First-principles data

HSE06 + spin-orbit coupling predicts that electrons in ordered Ba0.5Sr0.5As (space group P-62m) has a Seebeck coefficient (1e+18 cm⁻³ doping, 600 K) of -570 μV K⁻¹, a Seebeck coefficient (1e+19 cm⁻³ doping, 600 K) of -376 μV K⁻¹, a Seebeck coefficient (1e+20 cm⁻³ doping, 600 K) of -211 μV K⁻¹ and a Seebeck coefficient (1e+21 cm⁻³ doping, 600 K) of -74 μV K⁻¹.
HSE06 + spin-orbit coupling predicts that electrons in hexagonal La2O3 (space group P-3m1) has a Seebeck coefficient (1e+18 cm⁻³ doping, 600 K) of -731 μV K⁻¹, a Seebeck coefficient (1e+19 cm⁻³ doping, 600 K) of -533 μV K⁻¹, a Seebeck coefficient (1e+20 cm⁻³ doping, 600 K) of -339 μV K⁻¹ and a Seebeck coefficient (1e+21 cm⁻³ doping, 600 K) of -164 μV K⁻¹.
r²SCAN + spin-orbit coupling gives holes in AgIn2SbTe2 (space group Cmc21) (remark: The undoped crystal's own electrons and holes change the coefficient by 10 μV/K or more up to 10¹⁸ per cm³ at 300 K, up to 10¹⁹ at 600 K and up to 10²⁰ at 900 K, and the second set's often at heavier doping and lower temperature too. Those values, of which some even have their sign reversed, hang on the gap, and on giving electrons and holes the same relaxation time. r2SCAN usually makes a gap too narrow. HSE06 gives these bands a gap of 0.35 eV) a Seebeck coefficient (1e+18 cm⁻³ doping, 600 K) of -73 μV K⁻¹, a Seebeck coefficient (1e+19 cm⁻³ doping, 600 K) of 231 μV K⁻¹, a Seebeck coefficient (1e+20 cm⁻³ doping, 600 K) of 177 μV K⁻¹ and a Seebeck coefficient (1e+21 cm⁻³ doping, 600 K) of 52 μV K⁻¹.
HSE06 + spin-orbit coupling predicts that electrons in Rb2CuCl3 (space group Pnma) has a Seebeck coefficient (1e+18 cm⁻³ doping, 600 K) of -473 μV K⁻¹, a Seebeck coefficient (1e+19 cm⁻³ doping, 600 K) of -279 μV K⁻¹ and a Seebeck coefficient (1e+20 cm⁻³ doping, 600 K) of -115 μV K⁻¹.
r²SCAN + spin-orbit coupling gives electrons in InYSe2 (space group R-3m) (remark: The undoped crystal's own electrons and holes change the coefficient by 10 μV/K or more up to 10¹⁸ per cm³ at 900 K, and the second set's often at heavier doping and lower temperature too. Those values hang on the gap, and on giving electrons and holes the same relaxation time. r2SCAN usually makes a gap too narrow. HSE06 gives these bands a gap of 1.15 eV) a Seebeck coefficient (1e+18 cm⁻³ doping, 600 K) of -721 μV K⁻¹, a Seebeck coefficient (1e+19 cm⁻³ doping, 600 K) of -523 μV K⁻¹, a Seebeck coefficient (1e+20 cm⁻³ doping, 600 K) of -327 μV K⁻¹ and a Seebeck coefficient (1e+21 cm⁻³ doping, 600 K) of -146 μV K⁻¹.
r²SCAN + spin-orbit coupling gives holes in quaternary Heusler AlCoFeTi (remark: The undoped crystal's own electrons and holes change the coefficient by 10 μV/K or more up to 10¹⁹ per cm³ at 600 K and up to 10²⁰ at 900 K, and the second set's often at heavier doping and lower temperature too. Those values hang on the gap, and on giving electrons and holes the same relaxation time. HSE06 gives these bands a gap of 1.43 eV) a Seebeck coefficient (1e+18 cm⁻³ doping, 600 K) of 92 μV K⁻¹, a Seebeck coefficient (1e+19 cm⁻³ doping, 600 K) of 286 μV K⁻¹, a Seebeck coefficient (1e+20 cm⁻³ doping, 600 K) of 225 μV K⁻¹ and a Seebeck coefficient (1e+21 cm⁻³ doping, 600 K) of 85 μV K⁻¹.
r²SCAN + spin-orbit coupling gives holes in In2Ag2Te3Se (space group C2) (remark: The undoped crystal's own electrons and holes change the coefficient by 10 μV/K or more up to 10¹⁸ per cm³ at 600 K and up to 10¹⁹ at 900 K, and the second set's often at heavier doping and lower temperature too. Those values, of which some even have their sign reversed, hang on the gap, and on giving electrons and holes the same relaxation time. r2SCAN usually makes a gap too narrow. HSE06 gives these bands a gap of 0.79 eV) a Seebeck coefficient (1e+18 cm⁻³ doping, 600 K) of 373 μV K⁻¹, a Seebeck coefficient (1e+19 cm⁻³ doping, 600 K) of 361 μV K⁻¹, a Seebeck coefficient (1e+20 cm⁻³ doping, 600 K) of 189 μV K⁻¹ and a Seebeck coefficient (1e+21 cm⁻³ doping, 600 K) of 71 μV K⁻¹.
HSE06 + spin-orbit coupling gives electrons in Rb2SrP2O7 (space group C2/c) a Seebeck coefficient (1e+18 cm⁻³ doping, 600 K) of -490 μV K⁻¹, a Seebeck coefficient (1e+19 cm⁻³ doping, 600 K) of -295 μV K⁻¹ and a Seebeck coefficient (1e+20 cm⁻³ doping, 600 K) of -121 μV K⁻¹.
HSE06 + spin-orbit coupling predicts that holes in AgGeSbO5 (space group C2/c) (remark: The holes are so heavy that they may hop rather than move in bands, which the calculation assumes) has a Seebeck coefficient (1e+18 cm⁻³ doping, 600 K) of 830 μV K⁻¹, a Seebeck coefficient (1e+19 cm⁻³ doping, 600 K) of 632 μV K⁻¹, a Seebeck coefficient (1e+20 cm⁻³ doping, 600 K) of 434 μV K⁻¹ and a Seebeck coefficient (1e+21 cm⁻³ doping, 600 K) of 241 μV K⁻¹.
r²SCAN + spin-orbit coupling predicts that holes in Ge3Sb2O9 (space group P63/m) has a Seebeck coefficient (1e+18 cm⁻³ doping, 600 K) of 650 μV K⁻¹, a Seebeck coefficient (1e+19 cm⁻³ doping, 600 K) of 452 μV K⁻¹, a Seebeck coefficient (1e+20 cm⁻³ doping, 600 K) of 259 μV K⁻¹ and a Seebeck coefficient (1e+21 cm⁻³ doping, 600 K) of 95 μV K⁻¹.
HSE06 + spin-orbit coupling predicts that electrons in BaSrBiSbO6 (space group R3) has a Seebeck coefficient (1e+18 cm⁻³ doping, 600 K) of -592 μV K⁻¹, a Seebeck coefficient (1e+19 cm⁻³ doping, 600 K) of -395 μV K⁻¹, a Seebeck coefficient (1e+20 cm⁻³ doping, 600 K) of -210 μV K⁻¹ and a Seebeck coefficient (1e+21 cm⁻³ doping, 600 K) of -87 μV K⁻¹.
r²SCAN + spin-orbit coupling gives electrons in Ni2In-type calcium fluoride a Seebeck coefficient (1e+18 cm⁻³ doping, 600 K) of -535 μV K⁻¹, a Seebeck coefficient (1e+19 cm⁻³ doping, 600 K) of -338 μV K⁻¹, a Seebeck coefficient (1e+20 cm⁻³ doping, 600 K) of -156 μV K⁻¹ and a Seebeck coefficient (1e+21 cm⁻³ doping, 600 K) of -45 μV K⁻¹.